First-principles data

crystal, case, functional, remark, result
"aqueous Zr(OH)F₂-OZr(OH)₃ + F⁻ reaction (Zr–O cleavage, ZrO₂ cluster model)", "microsolvated by 3 extra waters, 1 mol/L etchant, metal binds the entering ligand first", ωB97M-V/SMD//B3LYP-D4, "this method missed its lab check; includes the metal's uptake of water; the metal may hold too few waters; forms with a further bridge, which can be much lower, were left out", "ΔG of the reactant complex vs. separated reactants (25 °C) -68.2 kJ mol⁻¹; first transition-state free energy with respect to infinitely separated reactants (zirconium–fluorine bond formation and hydrogen transfer, 25 °C) -50.4 kJ mol⁻¹; G_rel of the 1st intermediate (intact bond, new metal-bound group other than H2O, T = 25 °C, referenced to separated reactants) -120.6 kJ mol⁻¹; relative free energy of the second transition structure (H transfer) at 25 °C, with the sum of the isolated reactants set to zero -75.8 kJ mol⁻¹; Gibbs free energy of the second intermediate (bond intact, new non-water ligand on the metal) relative to the separated reactants at 25 °C -136.8 kJ mol⁻¹; Gibbs free energy change from the isolated reactants to transition state 3 (zirconium–oxygen bond scission) at 25 °C -73.4 kJ mol⁻¹"
aqueous-phase Si–O bond-breaking reaction between H₃PO₄ and Si(OH)₃-OH, "A-type (associative) path, +1 explicit H2O, 1 M etchant", LC-ωPBE-D3(BJ)/SMD//B3LYP-D4, this method missed its lab check, "ΔG of the reactant complex vs. separated reactants (25 °C) 10.4 kJ mol⁻¹; ΔG of the first intermediate (adduct) vs. separated reactants at 25 °C 51.7 kJ mol⁻¹; relative free energy of the second transition structure (H transfer) at 25 °C, with the sum of the isolated reactants set to zero 53.3 kJ mol⁻¹; second-intermediate free energy referenced to the free reactants (adduct, 25 °C) 34.3 kJ mol⁻¹; Gibbs free energy change from the isolated reactants to transition state 3 (silicon–oxygen bond scission) at 25 °C 38.2 kJ mol⁻¹; ΔG of the product complex vs. separated reactants (25 °C) 11.0 kJ mol⁻¹"
scission of the Si-N bond of Si(OH)₃-NH₂ (a Si3N4 model cluster) by HF₂⁻ in aqueous solution, "etchant at 1 mol/L, no additional explicit waters, associative path", DLPNO-CCSD(T)/CBS//B3LYP-D4 plus ωB97M-V/SMD solvation, "this method missed its lab check; with so few waters the separated reactants lie too high, so the etchant seems too reactive", "ΔG of the reactant complex vs. separated reactants (25 °C) -3.2 kJ mol⁻¹; first transition-state free energy referenced to the reactants at infinite separation (silicon–fluorine bond formation, 25 °C) 35.1 kJ mol⁻¹; ΔG of the first intermediate (adduct) vs. separated reactants at 25 °C 8.6 kJ mol⁻¹; relative free energy of the second transition structure (H transfer) at 25 °C, with the sum of the isolated reactants set to zero 41.0 kJ mol⁻¹; second-intermediate free energy referenced to the free reactants (adduct, 25 °C) -17.4 kJ mol⁻¹; Gibbs free energy change from the isolated reactants to transition state 3 (silicon–nitrogen bond scission) at 25 °C -7.2 kJ mol⁻¹"
"aqueous Sn(OH)-OSnOH + F⁻ reaction (Sn–O cleavage, SnO cluster model)", "microsolvated by 3 extra waters, 1 mol/L etchant, metal binds the entering ligand first", PBE0-D3(BJ)/SMD//B3LYP-D4, "this method missed its lab check; includes the metal's uptake of water; the metal may hold too few waters; forms with a further bridge, which can be much lower, were left out", "ΔG of the reactant complex vs. separated reactants (25 °C) -50.8 kJ mol⁻¹; first transition-state free energy referenced to the reactants at infinite separation (tin–fluorine bond formation, 25 °C) -28.9 kJ mol⁻¹; G_rel of the intermediate after coordination of a new non-water ligand to the metal and before bond cleavage (25 °C, reference: separated reactants) -73.6 kJ mol⁻¹; ΔG of TS2 vs. separated reactants (Sn–O cleavage, 25 °C) -46.1 kJ mol⁻¹; ΔG of the product complex vs. separated reactants (25 °C) -52.0 kJ mol⁻¹"
aqueous cleavage of the Ge-O bond of GeF₃-OSi(OH)₃ (a cluster model of a silicate of Ge) by water, "neat H₂O, associative path, 3 added explicit H₂O", LC-ωPBE-D3(BJ)/SMD//B3LYP-D4, this method missed its lab check, "ΔG of the reactant complex vs. separated reactants (25 °C) 5.5 kJ mol⁻¹; first transition-state free energy referenced to the reactants at infinite separation (germanium–oxygen bond formation, 25 °C) 11.6 kJ mol⁻¹; ΔG of the first intermediate (adduct) vs. separated reactants at 25 °C -27.5 kJ mol⁻¹; Gibbs free energy of TS2 (Ge–O bond formation) relative to the separated reactants at 25 °C -16.0 kJ mol⁻¹; second-intermediate free energy referenced to the free reactants (adduct, 25 °C) -53.4 kJ mol⁻¹; ΔG(TS3, 2 H transfers) vs. separated reactants at 25 °C -23.6 kJ mol⁻¹"
"breaking of the Si-O bond in a cluster model of SiO₂, Si(OH)₃-OSi(OH)₃, on reaction with HF in the aqueous phase", "2 additional explicit H₂O, etchant at 1 mol L⁻¹, associative reaction path", ωB97M-V/SMD//B3LYP-D4, this method missed its lab check, "ΔG of the reactant complex vs. separated reactants (25 °C) 13.1 kJ mol⁻¹; first transition-state free energy with respect to infinitely separated reactants (silicon–fluorine bond formation and hydrogen transfer, 25 °C) 57.1 kJ mol⁻¹; ΔG of the first intermediate (adduct) vs. separated reactants at 25 °C 42.3 kJ mol⁻¹; second-intermediate free energy referenced to the free reactants (adduct, 25 °C) 34.8 kJ mol⁻¹; Gibbs free energy change from the isolated reactants to transition state 3 (silicon–oxygen bond scission) at 25 °C 36.4 kJ mol⁻¹; ΔG of the product complex vs. separated reactants (25 °C) 9.3 kJ mol⁻¹"
Si–C bond cleavage in the low-k organosilicate cluster model Si(OSiH₃)(OH)₂–CH₃ by F⁻ with NH₄⁺ in aqueous solution, "extra explicit H2O: 3, etchant: 1 mol/L, preassociated, mechanism: associative", LC-ωPBE-D3(BJ)/SMD//B3LYP-D4, this method missed its lab check, "ΔG of the reactant complex vs. separated reactants (25 °C) 21.2 kJ mol⁻¹; first transition-state free energy referenced to the reactants at infinite separation (silicon–fluorine bond formation, 25 °C) 58.5 kJ mol⁻¹; ΔG of the adduct intermediate with respect to the separate reactants at 25 °C 44.7 kJ mol⁻¹; G(TS2) − ΣG(isolated reactants) for Si–C bond breaking with H transfer at 25 °C 177.0 kJ mol⁻¹; ΔG of the product complex vs. separated reactants (25 °C) -59.5 kJ mol⁻¹"
OH⁻ attack on a WO₂(OH)-OWO₂OH cluster representing WO₃ with W–O bond rupture in aqueous medium, "with 2 extra water molecules treated explicitly, 1 mol L⁻¹ etchant, via hydrolysis", ωB97M-V/C-PCM//B3LYP-D4, "this method missed its lab check; includes the metal's uptake of water; the metal may hold too few waters; forms with a further bridge, which can be much lower, were left out", ΔG of the reactant complex vs. separated reactants (25 °C) -170.3 kJ mol⁻¹; ΔG of the product complex vs. separated reactants (25 °C) -148.0 kJ mol⁻¹
Ge-Ge bond cleavage in Ge(GeH₃)(OH)₂-GeH₃ (a cluster model of germanium) by OH⁻ in aqueous solution, "etchant at 1 mol/L, no additional explicit waters, associative path", ωB97M-V/C-PCM//B3LYP-D4, "this method missed its lab check; with so few waters the separated reactants lie too high, so the etchant seems too reactive", "ΔG of the reactant complex vs. separated reactants (25 °C) -47.1 kJ mol⁻¹; first transition-state free energy with respect to infinitely separated reactants (germanium–oxygen bond formation and hydrogen transfer, 25 °C) -19.0 kJ mol⁻¹; ΔG of the first intermediate (adduct) vs. separated reactants at 25 °C -48.5 kJ mol⁻¹; Gibbs free energy ΔG at 25 °C of the second transition state, in which the Ge–Ge bond breaks, referenced to infinitely separated reactants -40.8 kJ mol⁻¹; ΔG(IM2) relative to isolated reactants (bond cleaved, new group on central atom, T = 25 °C) -48.5 kJ mol⁻¹; G_rel of the 3rd TS (H transfer, T = 25 °C, zero at separated reactants) -8.4 kJ mol⁻¹"
aqueous cleavage of the Si-C bond of Si(OH)2F-CH2SiH3 (a cluster model of SiC or SiCO) by HF with H3O⁺, "extra explicit H2O: 3, etchant: 1 mol/L, preassociated, mechanism: associative", PBE0-D3(BJ)/SMD//B3LYP-D4, this method missed its lab check, "ΔG of the reactant complex vs. separated reactants (25 °C) 22.5 kJ mol⁻¹; first transition-state free energy with respect to infinitely separated reactants (silicon–fluorine bond formation and hydrogen transfer, 25 °C) 57.9 kJ mol⁻¹; ΔG of the adduct intermediate with respect to the separate reactants at 25 °C 41.3 kJ mol⁻¹; G(TS2) − ΣG(isolated reactants) for Si–C bond breaking with H transfer at 25 °C 152.1 kJ mol⁻¹; ΔG of the product complex vs. separated reactants (25 °C) -61.1 kJ mol⁻¹"
aqueous cleavage of the Si-O bond of Si(OH)₃-OB(OH)₂ (a cluster model of borosilicate glass) by HF₂⁻ with NH₄⁺, "extra explicit H2O: 3, etchant: 1 mol/L, preassociated, mechanism: associative", LC-ωPBE-D3(BJ)/SMD//B3LYP-D4, this method missed its lab check, "ΔG of the reactant complex vs. separated reactants (25 °C) 8.8 kJ mol⁻¹; first transition-state free energy referenced to the reactants at infinite separation (silicon–fluorine bond formation, 25 °C) 43.6 kJ mol⁻¹; ΔG of the first intermediate (adduct) vs. separated reactants at 25 °C 26.8 kJ mol⁻¹; ΔG(separated reactants → TS2) at 25 °C with 2 H transfers in TS2 37.8 kJ mol⁻¹; second-intermediate free energy referenced to the free reactants (adduct, 25 °C) 32.8 kJ mol⁻¹; Gibbs free energy change from the isolated reactants to transition state 3 (silicon–oxygen bond scission) at 25 °C 39.1 kJ mol⁻¹"
Ge–Si bond oxidation in GeH₂(SiH₃)-SiH₃ (SiGe cluster model) by aqueous H₂O₂, "1 M etchant, +6 explicit H2O, multi-step oxidation", PBE0-D3(BJ)/SMD//B3LYP-D4, this method missed its lab check, "ΔG of the reactant complex vs. separated reactants (25 °C) 27.3 kJ mol⁻¹; first transition-state free energy referenced to the reactants at infinite separation (silicon–oxygen bond formation, 25 °C) 88.8 kJ mol⁻¹; Gibbs energy at 25 °C of intermediate 1 (bond not yet cleaved) with respect to the infinitely separated reactants 84.1 kJ mol⁻¹; ΔG of TS2 vs. separated reactants (Ge–Si cleavage, 25 °C) 120.7 kJ mol⁻¹; free energy of INT2 (bond broken, no replacement group bound) with respect to the isolated reactants at 25 °C 100.6 kJ mol⁻¹; Gibbs energy of the third transition state relative to the separated reactants (Ge-O forms, O-O breaks and H transfer, 25 °C) 123.3 kJ/mol"
HF-mediated oxidation of the Ge-H linkage of cluster Ge(SiH₃)₃-H (SiGe model) by peracetic acid in H2O, "3 extra waters included explicitly, relative to the preassociated etchant at 1 M, single-step oxidation path", ωB97M-V/C-PCM//B3LYP-D4, this method missed its lab check, ΔG of the reactant complex vs. separated reactants (25 °C) 35.0 kJ mol⁻¹; ΔG of the product complex vs. separated reactants (25 °C) -329.3 kJ mol⁻¹
OH⁻ attack on a GeH₂(SiH₃)-SiH₃ cluster representing SiGe with Ge–Si bond rupture in aqueous medium, "no further explicit solvent waters, etchant at 1 M, direct pathway, no adduct", PBE0-D3(BJ)/SMD//B3LYP-D4, "this method missed its lab check; with so few waters the separated reactants lie too high, so the etchant seems too reactive", "ΔG of the reactant complex vs. separated reactants (25 °C) 17.2 kJ mol⁻¹; G(intermediate) − G(separated reactants) at 25 °C (bond broken, new group on the center) 50.6 kJ mol⁻¹; relative free energy of the second transition structure (H transfer) at 25 °C, with the sum of the isolated reactants set to zero 71.0 kJ mol⁻¹; ΔG of the product complex vs. separated reactants (25 °C) 24.6 kJ mol⁻¹"
"breaking of the In-O bond in a cluster model of In₂O₃, In(OH)₂(H₂O)-OIn(OH)₂(H₂O), on reaction with HBr in the aqueous phase", "reactants plus 3 explicit H2O, preformed etchant complex conc. 1 M, incoming group attaches to the metal first", r2SCAN-D4/SMD//B3LYP-D4, "this method missed its lab check; includes the metal's uptake of water; the metal may hold too few waters; forms with a further bridge, which can be much lower, were left out", ΔG of the reactant complex vs. separated reactants (25 °C) -105.9 kJ mol⁻¹
the aqueous cleavage of the Sn-O bond of Sn(CH3)(OH)2-OSn(OH)2CH3 (a cluster model of a tin-oxo resist) by oxalic acid, "3 further explicit waters, etchant at 1 mol/L, a path on which the metal first binds the new group", LC-ωPBE-D3(BJ)/SMD//B3LYP-D4, "this method missed its lab check; includes the metal's uptake of water; the metal may hold too few waters; forms with a further bridge, which can be much lower, were left out", "ΔG of the reactant complex vs. separated reactants (25 °C) -36.9 kJ mol⁻¹; first transition-state free energy referenced to the reactants at infinite separation (tin–oxygen bond formation, 25 °C) -8.9 kJ mol⁻¹; G_rel of the 1st intermediate (intact bond, new metal-bound group other than H2O, T = 25 °C, referenced to separated reactants) -40.3 kJ mol⁻¹; Gibbs free energy of the second intermediate (bond intact, new non-water ligand on the metal) relative to the separated reactants at 25 °C -85.8 kJ mol⁻¹; Gibbs free energy change from the isolated reactants to transition state 3 (tin–oxygen bond scission) at 25 °C -52.5 kJ mol⁻¹; ΔG of the product complex vs. separated reactants (25 °C) -68.7 kJ mol⁻¹"
"the aqueous cleavage of the Si-C bond of SiF3-C2H5 (a cluster model of a low-k film, as made or after a plasma) by OH⁻", "3 further explicit waters, etchant at 1 mol/L, associative path", DLPNO-CCSD(T)/CBS//B3LYP-D4 plus ωB97M-V/SMD solvation, this method missed its lab check, "ΔG of the reactant complex vs. separated reactants (25 °C) 36.2 kJ mol⁻¹; first transition-state free energy with respect to infinitely separated reactants (silicon–oxygen bond formation and hydrogen transfer, 25 °C) 38.0 kJ mol⁻¹; ΔG of the adduct intermediate with respect to the separate reactants at 25 °C -42.4 kJ mol⁻¹; relative free energy of the second TS (reference: separated reactants), Si–O bond forming and Si–C bond breaking with transfer of H, 25 °C 107.3 kJ mol⁻¹; ΔG of the product complex vs. separated reactants (25 °C) -152.8 kJ mol⁻¹"
"breaking of the Al-P bond in a cluster model of AlP, AlCl₂(H₂O)-PH₂, on reaction with HF in the aqueous phase", "microsolvated by 3 extra waters, 1 mol/L etchant, metal binds the entering ligand first", r2SCAN-D4/SMD//B3LYP-D4, this method missed its lab check; includes the metal's uptake of water; the metal may hold too few waters, "ΔG of the reactant complex vs. separated reactants (25 °C) -2.8 kJ mol⁻¹; G(TS1) − G(separated reactants), 3 H transfers, 25 °C -1.9 kJ mol⁻¹; G(INT1) − G(separated reactants), intact bond, metal with no new group other than water, 25 °C -77.0 kJ mol⁻¹; free energy of the second transition state (Al–F bond formation and hydrogen transfer) with respect to the isolated reactants at 25 °C -19.9 kJ mol⁻¹; Gibbs free energy of the second intermediate (bond intact, new non-water ligand on the metal) relative to the separated reactants at 25 °C -98.3 kJ mol⁻¹; ΔG of the product complex vs. separated reactants (25 °C) -121.1 kJ mol⁻¹"
"breaking of the Zn-Te bond in a cluster model of ZnTe, Zn(OH)(H₂O)₂-TeH, on reaction with HBr in the aqueous phase", "reactants plus 3 explicit H2O, preformed etchant complex conc. 1 M, incoming group attaches to the metal first", ωB97M-V/C-PCM//B3LYP-D4, this method missed its lab check; includes the metal's uptake of water; the metal may hold too few waters, "ΔG of the reactant complex vs. separated reactants (25 °C) -68.2 kJ mol⁻¹; first transition-state free energy referenced to the reactants at infinite separation (zinc–bromine bond formation, 25 °C) -66.0 kJ mol⁻¹; G_rel of the intermediate after coordination of a new non-water ligand to the metal and before bond cleavage (25 °C, reference: separated reactants) -87.0 kJ mol⁻¹; ΔG of TS2 vs. separated reactants (Zn–Te cleavage, 25 °C) -42.8 kJ mol⁻¹; ΔG of the product complex vs. separated reactants (25 °C) -53.1 kJ mol⁻¹"
aqueous cleavage of the Si-H bond of SiH2(NH2)-H (a cluster model of hydrogen-rich nitride or polysilazane) by water, "neat H₂O, associative path, 3 added explicit H₂O", ωB97M-V/C-PCM//B3LYP-D4, this method missed its lab check, "ΔG of the reactant complex vs. separated reactants (25 °C) 19.0 kJ mol⁻¹; Gibbs activation energy ΔG‡ of TS1 measured from the separate reactants (4 H transfers with formation of the Si-O bond, 25 °C) 73.8 kJ mol⁻¹; ΔG of the adduct intermediate with respect to the separate reactants at 25 °C -11.0 kJ mol⁻¹; ΔG(TS2) vs. separated reactants (Si-H breaks, 2 H transfers, 25 °C) 93.1 kJ mol⁻¹; ΔG of the product complex vs. separated reactants (25 °C) -94.4 kJ mol⁻¹"
NH₃-mediated Ge–Si bond hydrolysis in GeH(SiH₃)₂–SiH₃ (SiGe cluster model) in water, "extra explicit H2O: 3, etchant: 1 mol/L, pathway: direct, no adduct", LC-ωPBE-D3(BJ)/SMD//B3LYP-D4, this method missed its lab check, "ΔG of the reactant complex vs. separated reactants (25 °C) 23.7 kJ mol⁻¹; ΔG_TS1 vs. isolated reactants (Ge-O forms, Ge-Si breaks, H transfer, 25 °C) 188.0 kJ mol⁻¹; G(intermediate) − G(separated reactants) at 25 °C (bond broken, new group on the center) 162.2 kJ mol⁻¹; relative free energy of the second transition structure (H transfer) at 25 °C, with the sum of the isolated reactants set to zero 166.4 kJ mol⁻¹; ΔG of the product complex vs. separated reactants (25 °C) 44.9 kJ mol⁻¹"
the aqueous cleavage of the Si-Si bond of Si(OH)3-SiH2PH2 (a cluster model of phosphorus-doped silicon) by HF, "3 further explicit waters, etchant at 1 mol/L, associative path", PBE0-D3(BJ)/SMD//B3LYP-D4, this method missed its lab check, "ΔG of the reactant complex vs. separated reactants (25 °C) 16.2 kJ mol⁻¹; first transition-state free energy referenced to the reactants at infinite separation (silicon–fluorine bond formation, 25 °C) 56.4 kJ mol⁻¹; ΔG of the first intermediate (adduct) vs. separated reactants at 25 °C 37.9 kJ mol⁻¹; Gibbs free energy ΔG at 25 °C of the second transition state, in which the Si–Si bond breaks, referenced to infinitely separated reactants 72.6 kJ mol⁻¹; ΔG(IM2) relative to isolated reactants (bond cleaved, new group on central atom, T = 25 °C) 51.8 kJ mol⁻¹; G_rel of the 3rd TS (H transfer, T = 25 °C, zero at separated reactants) 50.0 kJ mol⁻¹"
"breaking of the Ga-N bond in a cluster model of GaN, Ga(NH₂)₂(NH₃)-NHGa(NH₂)₂(NH₃), on reaction with HF in the aqueous phase", "microsolvated by 3 extra waters, 1 mol/L etchant, metal binds the entering ligand first", LC-ωPBE-D3(BJ)/SMD//B3LYP-D4, "this method missed its lab check; includes the metal's uptake of water; the metal may hold too few waters; forms with a further bridge, which can be much lower, were left out", "ΔG of the reactant complex vs. separated reactants (25 °C) -167.6 kJ mol⁻¹; first transition-state free energy referenced to the reactants at infinite separation (gallium–fluorine bond formation, 25 °C) -117.7 kJ mol⁻¹; G_rel of the intermediate after coordination of a new non-water ligand to the metal and before bond cleavage (25 °C, reference: separated reactants) -137.4 kJ mol⁻¹; ΔG of TS2 vs. separated reactants (Ga–N cleavage, 25 °C) -97.0 kJ mol⁻¹; ΔG of the product complex vs. separated reactants (25 °C) -152.3 kJ mol⁻¹"
the aqueous cleavage of the Si-O bond of Si(CH3)(OH)2-OSiH3 (a cluster model of a low-k organosilicate) by HF, "1 further explicit water, etchant at 1 mol/L, associative path", r2SCAN-D4/SMD//B3LYP-D4, this method missed its lab check, "ΔG of the reactant complex vs. separated reactants (25 °C) 14.2 kJ mol⁻¹; Gibbs activation energy ΔG‡ of TS1 measured from the separate reactants (2 H transfers with formation of the Si-F bond, 25 °C) 77.7 kJ mol⁻¹; ΔG of the adduct intermediate with respect to the separate reactants at 25 °C 53.8 kJ mol⁻¹; free energy of the second transition state (Si–O bond breaking and 2 hydrogen transfers) with respect to the isolated reactants at 25 °C 68.9 kJ mol⁻¹; ΔG of the product complex vs. separated reactants (25 °C) 0.7 kJ mol⁻¹"
"aqueous oxidation of the Si-Si bond of Si(OH)-Si at a corner of a ten-atom cage cut from silicon and capped with H, as on a (111) face (a cluster model of silicon) by peracetic acid with HF", "stepwise oxidation mechanism, with 3 additional explicit waters, etchant as a preformed complex at 1 M", LC-ωPBE-D3(BJ)/SMD//B3LYP-D4, this method missed its lab check, "ΔG of the reactant complex vs. separated reactants (25 °C) 12.0 kJ mol⁻¹; Gibbs activation energy ΔG‡ of TS1 measured from the separate reactants (2 H transfers with formation of the Si-O bond, 25 °C) 80.6 kJ mol⁻¹; ΔG of the adduct intermediate with respect to the separate reactants at 25 °C 68.2 kJ mol⁻¹; Gibbs free energy of TS2 (Si–O bond formation, Si–Si and O–O bond cleavage) relative to the separated reactants at 25 °C 106.2 kJ mol⁻¹; ΔG of the product complex vs. separated reactants (25 °C) -480.9 kJ mol⁻¹"
aqueous cleavage of the Si-H bond of Si(CH3)3-H (a cluster model of hydrogen-rich SiC or SiCO) by F⁻, "3 additional explicit H₂O, etchant at 1 mol L⁻¹, associative reaction path", DLPNO-CCSD(T)/CBS//B3LYP-D4 plus ωB97M-V/SMD solvation, this method missed its lab check, "ΔG of the reactant complex vs. separated reactants (25 °C) 28.6 kJ mol⁻¹; first transition-state free energy referenced to the reactants at infinite separation (silicon–fluorine bond formation, 25 °C) 107.1 kJ mol⁻¹; ΔG of the first intermediate (adduct) vs. separated reactants at 25 °C 101.5 kJ mol⁻¹; ΔG of TS2 vs. separated reactants (Si–H cleavage, 25 °C) 114.7 kJ mol⁻¹; ΔG(IM2) relative to isolated reactants (bond cleaved, new group on central atom, T = 25 °C) 86.9 kJ mol⁻¹; G_rel of the 3rd TS (H transfer, T = 25 °C, zero at separated reactants) 103.5 kJ mol⁻¹"
the aqueous oxidation of the Si-Si bond of SiH3-SiH3 (a cluster model of silicon) by HO2⁻, "no further explicit waters, etchant at 1 mol/L, multistep oxidation", LC-ωPBE-D3(BJ)/SMD//B3LYP-D4, "this method missed its lab check; with so few waters the separated reactants lie too high, so the etchant seems too reactive", "ΔG of the reactant complex vs. separated reactants (25 °C) 24.3 kJ mol⁻¹; first transition-state free energy referenced to the reactants at infinite separation (silicon–oxygen bond formation, 25 °C) 33.0 kJ mol⁻¹; Gibbs energy at 25 °C of intermediate 1 (bond not yet cleaved) with respect to the infinitely separated reactants -0.5 kJ mol⁻¹; free energy of the second transition state with respect to the isolated reactants, Si–O bond making and Si–O bond breaking, 25 °C 26.7 kJ mol⁻¹; second-intermediate free energy referenced to the free reactants (adduct, 25 °C) -1.0 kJ mol⁻¹; Gibbs energy of the third transition state relative to the separated reactants (Si-O forms, Si-Si breaks and O-O breaks, 25 °C) 37.9 kJ/mol"
the aqueous cleavage of the Si-O bond of Si(CH3)(OH)2-OSiH3 (a cluster model of a low-k organosilicate) by acetic acid, "3 further explicit waters, etchant at 1 mol/L, associative path", ωB97M-V/C-PCM//B3LYP-D4, this method missed its lab check, "ΔG of the reactant complex vs. separated reactants (25 °C) 19.0 kJ mol⁻¹; first transition-state free energy with respect to infinitely separated reactants (silicon–oxygen bond formation and hydrogen transfer, 25 °C) 84.7 kJ mol⁻¹; ΔG of the adduct intermediate with respect to the separate reactants at 25 °C 79.7 kJ mol⁻¹; ΔG of TS2 vs. separated reactants (Si–O cleavage, 25 °C) 81.2 kJ mol⁻¹; ΔG of the product complex vs. separated reactants (25 °C) 53.6 kJ mol⁻¹"
breaking of the Si-O bond by H2O attack on Si(CH₃)₃-OH (a molecular model of low-k organosilicate) in aqueous media, "direct reaction in pure water with 3 more waters included explicitly, no intermediate adduct", DLPNO-CCSD(T)/CBS//B3LYP-D4 plus ωB97M-V/SMD solvation, this method missed its lab check, "ΔG of the reactant complex vs. separated reactants (25 °C) 18.8 kJ mol⁻¹; Gibbs free energy of the transition state (Si–O formation, Si–O cleavage and 4 H transfers) relative to the separated reactants at 25 °C 170.8 kJ mol⁻¹; ΔG of the product complex vs. separated reactants (25 °C) 17.3 kJ mol⁻¹"
"breaking of the In-O bond in a cluster model of In₂O₃, InF₂(H₂O)-OIn(OH)₂(H₂O), on reaction with HF in the aqueous phase", "microsolvated by 3 extra waters, 1 mol/L etchant, metal binds the entering ligand first", ωB97M-V/C-PCM//B3LYP-D4, "this method missed its lab check; includes the metal's uptake of water; the metal may hold too few waters; forms with a further bridge, which can be much lower, were left out", "ΔG of the reactant complex vs. separated reactants (25 °C) -105.6 kJ mol⁻¹; first transition-state free energy referenced to the reactants at infinite separation (indium–fluorine bond formation, 25 °C) -77.0 kJ mol⁻¹; ΔG of the product complex vs. separated reactants (25 °C) -97.6 kJ mol⁻¹"
the aqueous cleavage of the Si-Si bond of SiH(OSiH3)2-SiH3 (a cluster model of silicon's native oxide) by NH2O⁻, "3 further explicit waters, etchant at 1 mol/L, associative path", PBE0-D3(BJ)/SMD//B3LYP-D4, this method missed its lab check, "ΔG of the reactant complex vs. separated reactants (25 °C) 33.2 kJ mol⁻¹; ΔG of the first intermediate (adduct) vs. separated reactants at 25 °C -12.5 kJ mol⁻¹; Gibbs free energy ΔG at 25 °C of the second transition state, in which the Si–Si bond breaks, referenced to infinitely separated reactants 13.8 kJ mol⁻¹; ΔG(IM2) relative to isolated reactants (bond cleaved, new group on central atom, T = 25 °C) 5.0 kJ mol⁻¹; G_rel of the 3rd TS (H transfer, T = 25 °C, zero at separated reactants) 21.5 kJ mol⁻¹; ΔG of the product complex vs. separated reactants (25 °C) -94.0 kJ mol⁻¹"
"cleavage of the Ti–O bond of Ti(OSiH₃)₂(OH)–OSiH₃, a molecular model of titanium silicate, by H₂O₂ in aqueous solution with retention of the O–O linkage", "microsolvated by 3 extra waters, 1 mol/L etchant, metal binds the entering ligand first", ωB97M-V/SMD//B3LYP-D4, "this method missed its lab check; includes the metal's uptake of water; the metal may hold too few waters; forms with a further bridge, which can be much lower, were left out", "ΔG of the reactant complex vs. separated reactants (25 °C) 15.7 kJ mol⁻¹; first transition-state free energy referenced to the reactants at infinite separation (titanium–oxygen bond formation, 25 °C) 31.0 kJ mol⁻¹; G_rel of the 1st intermediate (intact bond, new metal-bound group other than H2O, T = 25 °C, referenced to separated reactants) 26.6 kJ mol⁻¹; ΔG(separated reactants → TS2) at 25 °C with 3 H transfers in TS2 44.8 kJ mol⁻¹; Gibbs free energy of the second intermediate (bond intact, new non-water ligand on the metal) relative to the separated reactants at 25 °C 0.0 kJ mol⁻¹; ΔG(TS3, 2 H transfers) vs. separated reactants at 25 °C 17.4 kJ mol⁻¹"